Computed values

* ordered Mg0.5Zn0.5O (space group P3m1), neutral O vacancy (VO) (next to 1 Mg and 3 Zn), (0001)-oriented, in-plane biaxial strain of -4.5%, supercell size 36 atoms: HSE06@PBE theoretical largest spacing between adjacent energy levels near the Fermi level 3.487 eV, theoretical E_LUMO − E_HOMO 3.487 eV [expt.: Mg0.5Zn0.5O (alloy): band gap = 4.5 eV (film)]